Computed values

r²SCAN+rVV10, for the best-conducting or the mean polarisation run on SrGa₃ [I4₁/amd], wavelength: 633, thickness: 10 finished: ħω_p of the lowest plasmon (most conductive polarisation or polarisation average) = 13.01 eV
r²SCAN, for the best-conducting or the mean polarisation run on Li2HgGa [F-43m] finished: ħω_p of the lowest plasmon (most conductive polarisation or polarisation average) = 2.20 eV